formula & case & functional & remark & trap energy ET − EV for the +2/0 transition, with respect to the a-InGaZnO₄ valence band [eV] \\
\hline
O vacancy with 2 added H near the a-SiO₂/a-InGaZnO₄ interface (model 2) & a-SiO₂ side of interface 2, d = 5.7 Å & r²SCAN & one site in one model; a metastable level in HSE06; the same calculation in HSE06 missed its lab check & 0.60 \\